DFT results

| Compound | Symmetry | Method | Result | observed |
|---|---|---|---|---|
| SnMgN2 | #122 | r²SCAN shifted to the HSE06 gap | refractive index perpendicular to the c axis at 589 nm 2.52; refractive index n in the crystallographic c direction at λ = 589 nm 2.55 | - |
| Rh2ZrHfSb2 | #160 | r²SCAN shifted to the HSE06 gap | refractive index perpendicular to the c axis at 589 nm 4.46; refractive index n in the crystallographic c direction at λ = 589 nm 4.47 | - |
| C15H13ClN2O3 | #2 | r²SCAN+rVV10 shifted to the HSE06 gap | n(589 nm) at 41° from the a axis 1.56; refractive index (589 nm, 49° from c) 2.03; refractive index (589 nm, 41° from c) 2.38 | - |
| CoLiKO3 | #63 | r²SCAN+U shifted to the HSE06 gap | refractive index along the a axis at 589 nm 2.61; index of refraction along b at a wavelength of 589 nm 2.27; refractive index n in the crystallographic c direction at λ = 589 nm 2.70 | - |
| Y2SrS4 | #62 | r²SCAN shifted to the HSE06 gap | refractive index along the a axis at 589 nm 2.40; index of refraction along b at a wavelength of 589 nm 2.46; refractive index n in the crystallographic c direction at λ = 589 nm 2.45 | - |
| HfYLiS4 | #74 | r²SCAN shifted to the HSE06 gap | refractive index along the a axis at 589 nm 2.67; index of refraction along b at a wavelength of 589 nm 2.48; refractive index n in the crystallographic c direction at λ = 589 nm 2.58 | - |
| BiRbH2F8 | #2 | r²SCAN+rVV10 shifted to the HSE06 gap | n(589 nm) at 41° from the a axis 1.46; refractive index (589 nm, 41° from c) 1.48; refractive index n at 43° from [010] (λ = 589 nm) 1.51 | - |
| LuO4N | #39 | r²SCAN+rVV10 shifted to the HSE06 gap | refractive index along the a axis at 589 nm 1.88; index of refraction along b at a wavelength of 589 nm 1.91; refractive index n in the crystallographic c direction at λ = 589 nm 1.78 | - |
| Tl2GeTe3O12 | R-3m | r²SCAN shifted to the HSE06 gap | refractive index perpendicular to the c axis at 589 nm 2.01; refractive index n in the crystallographic c direction at λ = 589 nm 2.06 | - |
| Tc2CoO8 | #164 | r²SCAN+U+rVV10 shifted to the HSE06 gap | refractive index perpendicular to the c axis at 589 nm 2.31; refractive index n in the crystallographic c direction at λ = 589 nm 2.25 | - |
| CrGaTeO6 | #102 | r²SCAN+U shifted to the HSE06 gap | refractive index perpendicular to the c axis at 589 nm 2.02; refractive index n in the crystallographic c direction at λ = 589 nm 2.15 | - |
| CeNa2GeTe4 | #10 | r²SCAN+rVV10 shifted to the HSE06 gap | refractive index (589 nm, 49° from c) 3.05; n(589 nm) at 30° from the a axis 3.19; index of refraction along b at a wavelength of 589 nm 3.36 | - |
| LaCoB3O7 | Cmme | r²SCAN+U shifted to the HSE06 gap | refractive index along the a axis at 589 nm 1.88; index of refraction along b at a wavelength of 589 nm 1.87; refractive index n in the crystallographic c direction at λ = 589 nm 1.89 | - |
| chalcopyrite SnBeAs2 | #122 | r²SCAN shifted to the HSE06 gap | refractive index perpendicular to the c axis at 589 nm 4.05; refractive index n in the crystallographic c direction at λ = 589 nm 3.84 | - |
| Ge3As2P | #12 | r²SCAN+rVV10 shifted to the HSE06 gap | n(589 nm) at 5° from the a axis 3.84; index of refraction along b at a wavelength of 589 nm 4.07; refractive index at 589 nm nearly normal to the ab plane 4.38 | - |
| Ba(VO)2(AsO4)2 | Cc | r²SCAN+U shifted to the HSE06 gap | index of refraction along b at a wavelength of 589 nm 1.86; refractive index (589 nm, 63° from c) 1.93; n(589 nm) at 18° from the a axis 1.94 | - |
| Ba4As2ICl | #10 | r²SCAN+rVV10 shifted to the HSE06 gap | index of refraction along b at a wavelength of 589 nm 2.73; RI (λ = 589 nm, ⊥ ab plane) 2.72; refractive index along the a axis at 589 nm 2.74 | - |
| NpCl4 | #12 | r²SCAN+rVV10 shifted to the HSE06 gap | refractive index (589 nm, 40° from c) 1.94; index of refraction along b at a wavelength of 589 nm 2.04; n(589 nm) at 25° from the a axis 2.13 | - |
| C11H14N2O6S | #4 | r²SCAN+rVV10 shifted to the HSE06 gap | refractive index (589 nm, 17° from c) 1.60; index of refraction along b at a wavelength of 589 nm 1.69; n(589 nm) at 34° from the a axis 1.81 | - |
| PbLuF5 | C2/c | r²SCAN shifted to the HSE06 gap with spin–orbit coupling | n(589 nm) at 41° from the a axis 1.75; index of refraction along b at a wavelength of 589 nm 1.76; refractive index (589 nm, 44° from c) 1.77 | - |
| BiBO3 | #13 | r²SCAN shifted to the HSE06 gap | refractive index (589 nm, 9° from c) 2.07; index of refraction along b at a wavelength of 589 nm 2.12; n(589 nm) nearly ⊥ bc 2.21 | - |
| CsHgBr | Fmmm | r²SCAN+rVV10 shifted to the HSE06 gap | refractive index along the a axis at 589 nm 2.40; index of refraction along b at a wavelength of 589 nm 2.23; refractive index n in the crystallographic c direction at λ = 589 nm 2.02 | - |
| TlAcSe2O6 | #148 | r²SCAN shifted to the HSE06 gap | refractive index perpendicular to the c axis at 589 nm 1.97; refractive index n in the crystallographic c direction at λ = 589 nm 1.81 | - |
| FrLaS2 | P63/mmc | r²SCAN+rVV10 shifted to the HSE06 gap | refractive index perpendicular to the c axis at 589 nm 2.29; refractive index n in the crystallographic c direction at λ = 589 nm 2.22 | - |
| FeBrO2 | #13 | r²SCAN+U shifted to the HSE06 gap | refractive index (589 nm, 22° from c) 2.71; index of refraction along b at a wavelength of 589 nm 2.77; n(589 nm) at 47° from the a axis 3.90 | - |
| TmNpO4 | R-3m | r²SCAN shifted to the HSE06 gap | refractive index perpendicular to the c axis at 589 nm 2.32; refractive index n in the crystallographic c direction at λ = 589 nm 2.35 | - |
| BaFe2O4 | P6322 | r²SCAN+U shifted to the HSE06 gap | refractive index perpendicular to the c axis at 589 nm 1.98; refractive index n in the crystallographic c direction at λ = 589 nm 2.00 | - |
| Rb2Cr(SO4)2·6H2O | #14 | r²SCAN+U shifted to the HSE06 gap | n(589 nm) at 28° from the a axis 1.50; index of refraction along b at a wavelength of 589 nm 1.50; refractive index (589 nm, 13° from c) 1.51 | - |
| PbB4O7 | #31 | r²SCAN shifted to the HSE06 gap with spin–orbit coupling | refractive index along the a axis at 589 nm 1.94; index of refraction along b at a wavelength of 589 nm 1.95; refractive index n in the crystallographic c direction at λ = 589 nm 1.94 | refractive index 1.915 (at 589 nm, lower of two listed indices), refractive index 1.935 (at 589 nm, higher of two listed indices) |
| CaCu2Si8O20 | P-421c | r²SCAN shifted to the HSE06 gap | refractive index perpendicular to the c axis at 589 nm 1.83; refractive index n in the crystallographic c direction at λ = 589 nm 1.57 | - |
| PuKGeS3 | #11 | r²SCAN+rVV10 shifted to the HSE06 gap | refractive index (589 nm, 26° from c) 2.33; n(589 nm) at 42° from the a axis 2.65; index of refraction along b at a wavelength of 589 nm 3.15 | - |
| PbTlKS2 | #12 | r²SCAN+rVV10 shifted to the HSE06 gap | refractive index (589 nm, 5° from c) 3.03; index of refraction along b at a wavelength of 589 nm 3.18; n(589 nm) nearly ⊥ bc 3.18 | - |